At the r2SCAN+rVV10 level, a full inhibitor layer of bis(dimethylamino)dimethylsilane (bound by SiMe2(NMe2)2 + H* → SiC4H12N* + C2H7N) on amorphous SiO₂ with 4.1 OH per 100 Å² of surface (lateral cell area 1.45 nm², 2.1 molecules per square nanometre) (remark: one patch of a glass that a learned potential made; the slab has a lower form) shows a mean Si-O bond length to the surface of 1.68 angstrom, an average Bader charge on each molecule's largest adsorbed fragment of 0.88 e and an inhibitor-induced change in the dipole moment of the cell, relative to the uninhibited surface, positive if its positive end points away from the surface of 0.51 e Å.

According to r2SCAN+rVV10, a full inhibitor layer of bis(dimethylamino)dimethylsilane (bound by SiMe2(NMe2)2 + H* → SiC4H12N* + C2H7N) on amorphous HfO2 with 6.7 OH per nm² (1.19 nm² cell, 1.7 molecules per nm²) (remark: one patch of a glass that a learned potential made; sensitive to the site; the full layer is bonded otherwise than a lone molecule) has a mean Si-O bond length to the surface of 1.63 angstrom, an average Bader charge on each molecule's largest adsorbed fragment of 0.88 e and an inhibitor-induced change in the dipole moment of the cell, relative to the uninhibited surface, positive if its positive end points away from the surface of 0.23 e Å.